Formula, Symmetry, Case, Method, Remark, Result
(101) surface of α-cristobalite SiO2 with a single-silanol density of 4.9 nm⁻², -, "Hf atom (bonded to 4 O, and to 2 O of the surface) of intact adsorbed Hf(OMe)4, coverage 0.61 per nm²", HSE06 ΔSCF on r²SCAN+rVV10 geometries, not checked against measurements; less sure for a transition metal in a compound, core-level Hf 4f7/2 binding-energy shift (relative to Hf bonded to 4 O in gaseous Hf(OMe)4) 0.18 eV
clean α-Al2O3(0001) surface, -, "surface Al atom (bonded to 3 O, and to C of the adsorbate; 0.6 Å above the adsorbate-free surface's top heavy atom; one of 2 alike) beside reacted AlEt3 (split into C2H5Al (on O) and 2 × C2H5 (on Al)), coverage 0.73 per nm²", PBEsol ΔSCF on r²SCAN+rVV10 geometries, "its lab check passed, but had no case like this; other products may be lower", core-level Al 2p3/2 binding-energy shift (relative to the substrate's own line) -1.07 eV
an extra Ru atom in hydrogenated amorphous silicon carbonitride (SiCN:H) with 21% H, -, mean over cells' lowest sites, DD-PBE0 on r²SCAN geometries, not checked against measurements; the glass is a bond-switching model; charge or spin leaves the guest in some cells; the guest binds to a flaw of the glass in some cells; this method may prefer other sites, transition level above valence band (+3/+2) 0.32 eV
bare Cu(111), -, "HfCl4 adsorbed, 0.88 nm² cell, gas at 10 Pa", transition-state theory on optB88-vdW//r²SCAN+rVV10, not checked against measurements, "log10 of the equilibrium fractional coverage by the intact molecule, ignoring reactions (250 °C) -5.9"
non-crystalline In–Ga–Zn oxide with [In]:[Ga]:[Zn] = 2:1:3, -, "Zn atom (neighbours O at 1.89, 1.89 and 1.94 Å; nearest metal Zn at 2.94 Å; 2.18 Å from the defect) at an O vacancy (charge +1; the missing O was bonded to 1 In, 1 Ga and 1 Zn; nearest metals Ga at 2.0 Å, Zn at 2.2 Å, In at 2.3 Å, In at 2.9 Å and Zn at 3.2 Å)", r2SCAN meta-GGA, not checked against measurements; a learned potential made the glass; the isotropic part lacks core polarization; this form is never the stable one in HSE06, isotropic ⁶⁷Zn hyperfine coupling 15.6 MHz; principal ⁶⁷Zn hyperfine value (smallest in size) 11.8 MHz; principal ⁶⁷Zn hyperfine value (middle in size) 13.3 MHz; principal ⁶⁷Zn hyperfine value (largest in size) 21.6 MHz
a-HfO2 functionalized with OH at 6.7 groups/nm², -, "intact adsorbed EtSH, coverage 0.84 per nm²", r²SCAN on r²SCAN+rVV10 geometries, "one small patch, and a learned potential made the glass", shift of the vacuum level by the adsorbate (relative to the adsorbate-free surface) -0.10 eV
"SiCl4 adsorbed on fluorinated bixbyite Y2O3(111), with 3.1 bridging F per nm²", -, "coverage 0.52 per nm², reacted: split into SiCl3 (on O and Y) and Cl (on Y), 1 Si-Cl bond opened", HSE06-D3//r²SCAN+rVV10, not checked against measurements; other products may be lower, reactive adsorption energy from the gas (negative if exothermic) -3.55 eV
Ta(CH3)I4* → TaI4* + CH3* on Al-terminated Al3Ta(110), -, -, RPBE//rev-vdW-DF2, -, activation barrier from the adsorbed reactant 0.36 eV
the gas-phase ion-pair formation e⁻ + MoCp(OMe)2 → MoCp(OMe)⁺ + OCH3⁻ + e⁻, -, -, PBE0-D3(BJ)//ωB97X-D3(BJ), not checked against measurements, thermochemical threshold energy at 0 K 7.55 eV
O3 adsorbed on a bare GaN(10-10) slab, -, "coverage 1.01 per nm², intact", rev-vdW-DF2//r²SCAN+rVV10, "not checked against measurements; at best metastable, as a reacted form is lower in r2SCAN+rVV10", adsorption energy (negative if bound) -2.35 eV
otherwise H-covered Si(001)-2×1, -, "reaction SnH3* → SnH* + H2(g) (elimination from an adsorbed fragment; the group's H leaves with one of its own H atoms) at the two atoms of one dimer (Si-SnH3 and Si-H), 2.36 nm² cell", ωB97M-V//r²SCAN+rVV10 with a CCSD(T) cluster correction, not checked against measurements; a higher saddle may lie on the way; a lower path may exist; the surface rearranged as it relaxed, activation barrier 1.49 eV; reverse barrier (from the adsorbed products) 0.94 eV
porous low-k organosilicate glass (SiCOH) with two methyl groups per three Si atoms (simulated as Si27C18O45H54), -, "reaction Si-O + NH3 → Si-NH2 + H-O of one molecule with one Si-O bond, at one 1.62 Å bond picked as typical, with the attacked Si bonded to 3 O and 1 C, and the leaving O to 2 Si at an angle of 152° to the bond, with the molecule beside it, before it reacts", r²SCAN+rVV10, the glass is a bond-switching model, Bader charge of the attacked Si 3.16 e; Bader charge of the leaving O -1.65 e; Bader charge of the molecule's N -1.19 e; Bader charge of the transferred H 0.41 e
"aqueous SiH2(NH2)-NHSiH3 + H2O reaction (Si–N cleavage, cluster model of hydrogen-rich nitride or polysilazane)", -, "3 further explicit waters, in pure water, associative path", r²SCAN-D4/SMD//B3LYP-D4, this method missed its lab check; ωB97M-V's Si-N barriers are far below those from measured etch rates, "Gibbs energy barrier at 25 °C (largest rise from the reactants or any minimum reached first) 69.5 kJ/mol; log10 of the Eyring rate per bond in s⁻¹ (25 °C, in pure water) 0.6"
pair of neutral Rb and Nb atoms in vacuum, -, "lowest electronic state found, relative to the separate atoms", scalar-relativistic ωB97M-V, not checked against measurements, interaction energy (2.2 Å apart) 1.360 eV; interaction energy (2.4 Å apart) 0.482 eV; interaction energy (2.6 Å apart) -0.127 eV; interaction energy (2.8 Å apart) -0.571 eV
bare Mo(110) slab, -, "C atom (in C2H5; bonded to 2 H and C, and to 3 Mo of the surface) of reacted GaEt3 (split into C4H10Ga (on Mo) and C2H5 (on Mo)), coverage 0.89 per nm²", PBEsol ΔSCF on r²SCAN+rVV10 geometries, not checked against measurements; other products may be lower, "core-level C 1s binding-energy shift (relative to C bonded to 2 H, C and Ga in gaseous GaEt3, after adding the adsorbate-free surface's work function) -0.14 eV"
the reaction Al(hfac)(CH3)* → Al(hfac)* + CH3* on Ru(0001), -, hfac: hexafluoroacetylacetonate, RPBE//rev-vdW-DF2, -, activation barrier from the adsorbed reactant 1.15 eV
Al(Me-amd)I adsorbed on Al-terminated θ-CuAl2(001), -, "Me-amd: N,N'-dimethylacetamidinate", optB88-vdW//rev-vdW-DF2, the same calculation in rev-vdW-DF2 missed its lab check, "formation energy (against Al(s), CH4(g), NH3(g), HI(g) and H2(g)) 0.29 eV"
heavily doped Si (Fd-3m) with Bi substituting for 0.781% of the host atoms (3.9×10²⁰ cm⁻³), -, "periodic array of neutral dopants, at the undoped r2SCAN lattice, no spin-orbit coupling", HSE06 on r²SCAN geometries, this method missed its lab check, Fermi level above the valence band edge 1.258 eV; optical effective mass of the electrons 0.334 m_e; unscreened plasma energy 1.26 eV
gas-phase ion-pair dissociation e⁻ + ZrClBr2 → ZrBr2⁺ + Cl⁻ + e⁻, -, -, B2GP-PLYP-D3(BJ)//ωB97X-D3(BJ), not checked against measurements, thermochemical threshold energy at 0 K 8.87 eV
ReBe2, P63/mmc, -, RPBE, not checked against measurements, electron-phonon coupling constant λ 0.478; transport electron-phonon coupling constant λ_tr (along a) 0.474; transport electron-phonon coupling constant λ_tr (along c) 0.482; logarithmic average phonon energy ω_log 23.8 meV
SiGe (F-43m) with In on 0.926% of the Si sites (2.2×10²⁰ cm⁻³), -, "ordered alloy, periodic array of neutral dopants, at the undoped r2SCAN lattice, no spin-orbit coupling", LAK on r²SCAN geometries, not checked against measurements, shift of the valence band edge on doping (aligned at the host's cores) 0.077 eV; spectral weight kept by the valence band edge 89 %; share of the valence band edge on In 3.3 %; shift of the conduction band edge on doping (aligned at the host's cores) 0.016 eV; spectral weight kept by the conduction band edge 99 %; share of the conduction band edge on In 0.3 %
SiH3* on Co/Si-terminated CoSi(100), -, -, RPBE//rev-vdW-DF2, the same calculation in rev-vdW-DF2 missed its lab check, formation energy (against SiH4(g) and H2(g)) -0.65 eV
pair of neutral S and Ca atoms in vacuum, -, "lowest electronic state found, positive if the Ca end is positive", scalar-relativistic r²SCAN, -, dipole moment (0.45 Å apart) 4.83 D; dipole moment (0.5 Å apart) 4.99 D; dipole moment (0.6 Å apart) 4.61 D; dipole moment (0.7 Å apart) 1.87 D; dipole moment (0.8 Å apart) 2.07 D; dipole moment (0.9 Å apart) 1.80 D
tetragonal (P42/nmc) ZrO2 with Ca on 3.12% of the cation sites and compensating vacancies on 1.56% of the O sites, -, "clamped to the polar phase's (001) plane at -1% biaxial strain, in its own lowest orientation, one quasi-random Zr31CaO63 cell", DFT-LDA, not checked against measurements, mean optical permittivity 5.50
gaseous Ir(PH3), -, name: (phosphine)iridium, CCSD(T)//ωB97X-D3(BJ), not checked against measurements; a ground state's spin is unsure, adiabatic electron affinity 0.69 eV; anion vertical detachment energy 0.76 eV
pair of neutral Na and Kr atoms in vacuum, -, "lowest electronic state found, relative to the separate atoms", scalar-relativistic ωB97M-V, not checked against measurements, interaction energy (1.1 Å apart) 53.73 eV; interaction energy (1.2 Å apart) 38.70 eV; interaction energy (1.3 Å apart) 27.99 eV; interaction energy (1.4 Å apart) 20.11 eV; interaction energy (1.5 Å apart) 14.32 eV; interaction energy (1.6 Å apart) 10.12 eV
single Ca atom on freestanding monolayer h-BN with a tetravacancy (one B and its three nearest neighbours missing), -, "where it lands, in a periodic sheet of 68 atoms", r²SCAN+rVV10, -, highest filled level relative to the vacuum (on the atom's side) -2.85 eV; lowest empty level relative to the vacuum (on the atom's side) -2.36 eV
amorphous InGaZnO4 of low density (5.24 g/cm³), -, "H atom (of a hydroxyl; nearest O at 0.971 and 2.15 Å; its O has Zn at 2.03 Å (which has 4 O), Zn at 2.11 Å (4 O), Zn at 2.12 Å (4 O)) at interstitial H (charge +1; as a hydroxyl; nearest metals Zn at 2.5 Å, Zn at 2.6 Å, Zn at 2.6 Å, In at 2.7 Å and In at 3.2 Å)", LAK on r²SCAN geometries, "such values missed their lab check, which had only other elements; a learned potential made the glass; includes a lasting rearrangement of the glass", quadrupole coupling C_Q of ²H 0.282 MHz; field-gradient asymmetry η 0.03
"wurtzite AlN alloyed with Ca and Si at 8.33% and 8.33% of the cation sites, respectively", -, "stress-free, one quasi-random Al40Ca4Si4N48 cell", r²SCAN+rVV10, -, density 3.257 g/cm³; effective polar phonon frequency (perpendicular to c) 635 cm-1; effective polar phonon frequency (along c) 578 cm-1
bare W(110), -, "reaction [C2H6N]* + Hf(MeCp)2Me(OMe) → Me* + [C2H6N]Hf(MeCp)2(OMe) (Hf(MeCp)2Me(OMe) = methoxo(methyl)bis(methylcyclopentadienyl)hafnium) at a full inhibitor layer of bis(dimethylamino)dimethylsilane (bound by SiMe2(NMe2)2 → SiC4H12N* + C2H6N*; 1.3 per nm²), 1.48 nm² cell, gas at 10 Pa", transition-state theory on rev-vdW-DF2//r²SCAN+rVV10, "not checked against measurements; from a constrained structure, not a true saddle; with estimated vibrations", log10 of the rate constant of the reaction from the adsorbed state in s⁻¹ (250 °C) -14.3
*CHC(O)O → *CC(O)O + *H over Ir(211), -, -, harmonic transition-state theory on optB88-vdW//rev-vdW-DF2, the same calculation in rev-vdW-DF2 missed its lab check on barriers; the saddle has no imaginary mode on a rigid slab; the saddle is mainly another motion than the bond's breaking, "log10 of the forward rate constant in s⁻¹ (200 °C) 4.5; log10 of the forward rate constant in s⁻¹ (300 °C) 6.1; log10 of the forward rate constant in s⁻¹ (400 °C) 7.1; log10 of the backward rate constant in s⁻¹ (300 °C, per site at unit coverages) 1.1"
polar orthorhombic (Pca21) ZrO2 with Sc on 6.25% of the cation sites and V on 6.25% of the cation sites, -, "stress-free, one quasi-random Zr28Sc2V2O64 cell", r2SCAN meta-GGA, not checked against measurements, Hill bulk modulus 175 GPa; Hill shear modulus 80 GPa